First-principles data

| Formula | Symmetry | Theory | V/N [Å³ per atom] |
|---|---|---|---|
| Al₄AsN₃ | Cm | PET-MAD-S 1.6 (machine-learned potential) | 13.0 |
| InAlO₃ | Pm3̄m | DFT-PBE | 10.3 |